Computed values

Compound  Case  Functional  Remark  Result
amorphous HfO$_{2}$ with a surface OH density of 6.7 nm⁻²  O atom (in Cl4MoO; bonded to Mo) of reacted MoOCl4 (split into Cl3MoO (on O) and Cl (on Hf)), at a coverage of 0.84/nm²  HSE06 ΔSCF on r²SCAN+rVV10 geometries  not checked against measurements; one small patch, and a learned potential made the glass; other products may be lower; less sure, as electrons probably drifted into a level that the hole pulls down  O 1s XPS chemical shift referenced to the O atom bonded to Mo in the free MoOCl$_{4}$ molecule -2.91 eV
A-lanthanum oxide  La-site Ti, charge +1, atom: O with 1 Ti at 1.83 Å and 3 La at 2.43 Å, 1.8 Å from the defect  PBEsol ΔSCF on r²SCAN geometries  such values missed their lab check  oxygen 1s core-electron binding energy minus its value at the same site in the defect-free lattice 1.24 eV; O 1s core-level binding energy shift relative to the average over O sites in the perfect crystal 1.37 eV
glassy InGaZnO$_{4}$  O atom (neighbours Ga at 1.80 Å (which has 4 O), Zn at 1.87 Å (4 O), In at 2.20 Å (6 O); 3.53 Å from the defect) at an O vacancy (charge 0; the missing O was bonded to 1 Ga and 2 Zn; nearest metals Zn at 1.8 Å, Zn at 2.4 Å, Ga at 3.5 Å, Zn at 3.6 Å and Zn at 3.6 Å)  r²SCAN ΔSCF  not checked against measurements; a learned potential made the glass; it may ionize in a larger cell; includes a lasting rearrangement of the glass  O 1s XPS binding energy shift vs. the mean over O atoms in the defect-free film -0.36 eV
all-amorphous HfO$_{2}$-on-Al$_{2}$O$_{3}$ stack  O atom (bonded to 2 Al at 1.74 to 2.12 Å and 1 Hf at 1.99 Å; 0.5 Å into the amorphous Al2O3 from the interface) in a stack  r²SCAN ΔSCF on HSE06 geometries  atoms' shifts narrowly missed their lab check; one small model of the interface; the band offset between the layers probably has the wrong sign  O 1s chemical shift from the average binding energy in the bulk-like region of the amorphous HfO$_{2}$ 0.92 eV